formula	symmetry	case	theory	remark	result
BaLi2GeS4	P-421m	-	PET-OMat-S (machine-learned potential)	-	E_f -0.91 eV/atom
Hf4BP3	Pm-3m	at 1.5 GPa	DFT (PBEsol)	-	DOS within ~0.2 eV of EF 0.356 states/eV per atom
CSe2	Pa-3	-	TPSS	doubtful: it includes the strain energy of another functional's geometry	E_f 1.46 eV/atom
In2BN3	P3m1	-	DFT (PBEsol)	doubtful: the gap is so narrow that the bands may be inverted	electron band mass 0.06 m₀